Formula & Space group & Method & Atomic volume [A^3/atom] \\
\hline
TaV4P5 & P-6m2 & r2SCAN & 13.8 \\
Li$_{2}$LuAsS & #156 & r2SCAN & 18.8 \\
KMn4AsTe3 & Cmcm & r²SCAN+rVV10 & 27.2 \\
FePdF$_{6}$ & #13 & r2SCAN & 12.6 \\